Calculated properties

Q: What does RPBE on r²SCAN geometries give for Hf-site Sn in amorphous Hf41Si11N48 (arithmetic mean over sites) (remark: not checked against measurements; a learned potential made the glass; other atoms move most in some hops; some hops end in hardly any well; sites were chosen for an easy hop of the host's atom)?
A: The Em (hop into adjacent Hf vacancy) is 0.66 eV.